Calculated properties

W(110) (clean surface), surface W atom (bonded to H and 10 W, and to Mo of the adsorbate; level with the adsorbate-free surface's top heavy atom) beside reacted Mo(NMe2)4 (split into C8H22MoN4 (on W) and 2 × H (on W)), surface concentration Γ = 0.88 nm⁻² | r2SCAN+rVV10 (remark: other products may be lower) | bond length d(W-H): 1.87 Å | d_min(W–W): 2.70 Å | largest bonded W–W distance: 3.25 Å | distance from surface W to the bonded Mo atom of the adsorbate: 2.64 Å